First-principles data

At the HISS level, the (100) face of orthorhombic IrF4 (iridium fluoride) [Fdd2] (film 14.0 angstroms in thickness) shows a net spin moment of 0.33 μB/atom.

At the DFT-HSE06 level, the (110) surface of Sc3Au2Cu [P4/mmm] (11.7 Å film) shows a calculated band gap E_g of 0.00 eV.

At the HISS level, rhombohedral ordered Hg0.2Zn0.8Se0.2Te0.8 [R3m] shows a calculated direct band gap of 1.113 eV.

According to DFT-r2SCAN, tetragonal Al2SSi [I-42d] has a hole effective mass m_h* harmonically averaged over directions of 0.597 m_0.

At the HSE06+D3 level, trigonal F2O6P2Ti [P-3m1] shows an average electron effective mass of 1.38 m_0.

According to DFT-PBEsol, the (10-10) face of hexagonal LaScNiP2 (lanthanum scandium nickel phosphide) [P63mc] (film 10.4 angstroms in thickness) has a WF of 3.18 eV.

According to SOGGA, a neutral Cd interstitial in EuCd2Sb2 [P-3m1] (30-atom cell) has an electronic DOS in a window of about ±0.4 eV centered on the Fermi energy of 0.994 states/eV per atom, a spin polarization near the Fermi level of 85.00 %, a total spin moment per cell of 42.15 Bohr magnetons and a maximum local spin moment of 6.615 Bohr magnetons.

At the WC level, the (100) face of tetragonal FeCo4 intermetallic [I4/m] (film 9.4 angstroms in thickness) (remark: doubtful: it includes the strain energy of another functional's geometry) shows a surface formation energy of 3.14 J/m2.

According to DFT-HSE06, a neutral vacant S site (Va_S) (site 1 of 2) in a sheet of HfTiSnS6 (hafnium titanium tin sulfide) (36-atom cell, chemical potentials of the pure elements) (remark: doubtful: it includes the strain energy of another functional's geometry) has a formation energy E_f of 1.41 eV.

At the DFT-PBEsol level, orthorhombic WMoRuPt intermetallic [Pmmm] shows an electronic DOS in a window of about ±0.4 eV centered on the Fermi energy of 0.612 states/eV per atom.

At the DFT-HSE06 level, Mg substituting for Cu (Mg_Cu) in orthorhombic CuBiSe2 (copper bismuth selenide) [Pnma] (Mg doping level: 12.5%) shows a calculated maximum gap around the Fermi energy of 0.896 eV and a calculated energy gap between occupied and unoccupied states of 0.000 eV.

At the DFT-PBEsol level, B substituting for Al (B_Al) in B1 AlN (1 of 16 replaced) shows a calculated maximum gap around the Fermi energy of 2.990 eV and a calculated energy gap between occupied and unoccupied states of 2.990 eV. In experiments on undoped AlN (2H, P63mc), the band gap is 6.2 eV (300 K).

At the r2SCAN+SOC level, the (11-20) face of rhombohedral Ca2BiS (calcium bismuth sulfide) [R-3m] (film 6.0 angstroms in thickness) shows a WF of 3.10 eV.

At the DFT-PBEsol level, the (110) face of cubic HfPdZn2 intermetallic [F-43m] (film 4.4 angstroms in thickness) shows a calculated band gap E_g of 0.00 eV.

According to DFT-HSE06, tetragonal As5Ga8N3 [I4/mmm] (remark: doubtful: it includes the strain energy of another functional's geometry) has an excess enthalpy over a mechanical mixture of Fm-3m GaN and Fm-3m GaAs of 464.9 meV atom⁻¹.

According to DFT-HSE06, rhombohedral MgPbF6 (magnesium lead fluoride) [R-3] has a calculated energy gap between occupied and unoccupied states of 5.442 eV.